Calculated properties

With r2SCAN, we obtain for NaICl$_2$ (space group C2/c, no. 15) (-1% isotropic strain within the (001) plane) (remark: without LO-TO splitting) an ω$_{max}$(Γ) of 264 cm-1.